amorphous In-Ga-Zn oxide (In:Ga:Zn = 2:1:2), O atom (of a hydroxyl; neighbours Ga at 1.98 Å (which has 4 O), In at 2.24 Å (5 O), In at 2.31 Å (6 O); H at 1.031 Å; 1.03 Å from the defect) at interstitial H (charge +1; as a hydroxyl; nearest metals In at 2.6 Å, In at 2.7 Å, Ga at 2.7 Å, In at 2.8 Å and In at 3.0 Å), 1 eV broadening, energy scale calibrated to ZnO's measured peak by LAK with a full core hole on r²SCAN geometries (remark: not checked against measurements; a learned potential made the glass) → peak cross-section of the O K-edge absorption (1st of 2 peaks) 0.98 Mb, peak cross-section of the O K-edge absorption (2nd of 2 peaks) 1.30 Mb